Computed values

Compound & Case & Functional & Remark & Initial-state O 1s core-level binding energy shift relative to the O average in the defect-free film [eV] & O 1s binding energy shift without final-state effects, relative to the same atom in the absence of the defect [eV] \\
\hline
amorphous InGaZnO4 of low density (4.75 g/cm³) & O atom (bonded to 2 Ga and 1 Zn; 3.25 Å from the defect) at an O vacancy (charge 0; the missing O was bonded to 1 In and 2 Ga; nearest metals In at 1.6 Å, Ga at 1.6 Å, Ga at 2.5 Å, Ga at 3.3 Å and Ga at 3.6 Å) & DFT (r2SCAN) & not checked against measurements; a learned potential made the glass; includes a lasting rearrangement of the glass; with the core hole its sign may differ & -0.10 & -0.52 \\
a-InGaO (In:Ga = 3:1) & O atom (neighbours In at 2.04 Å (which has 4 O), In at 2.06 Å (5 O), In at 2.09 Å (5 O); 2.54 Å from the defect) at an O vacancy (charge 0; the missing O was bonded to 2 In and 1 Ga; nearest metals Ga at 1.6 Å, In at 2.2 Å, In at 2.6 Å, Ga at 3.0 Å and In at 3.6 Å) & DFT (r2SCAN) & not checked against measurements; a learned potential made the glass; with the core hole its sign may differ & 0.12 & -0.39 \\